First-principles data

At the GW (G0W0@PBE) level, tetragonal HfTiO₄ (I-4m2) ([110], [001] shear strain component = +2.25%) (remark: doubtful: the cells may differ in a second way, such as a distortion that only some of them made, so their differences needn't come from the stated change) shows a calculated band gap of 4.3 eV. Experimentally, HfTiO4 (orthorhombic, Pbcn) has an optical gap of 3.42 eV (film, as deposited, indirect allowed transition, XPS Hf:Ti 0.48:0.52, optical absorption).
At the DFT (PBEsol) level, monoclinic Ga₂Al₄As₃Sb₃ (Cm) shows a volume of 26 Å³/atom.
At the DFT (PBEsol) level, cubic SnTiO₃ (Pm-3m) shows a density of 5.989 g/cm³, a mean distance to the nearest neighbour of 2.114 Å, a lattice constant a of 3.904 Å and a mean distance from the Sn site to its 12 nearest neighbours of 2.760 Å.
At the GFN1-xTB (tight binding) level, Pt2SSe3 (P2/m) (remark: doubtful: this method may have relaxed the cell to another structure than the given one) shows a volume of 19 Å³/atom.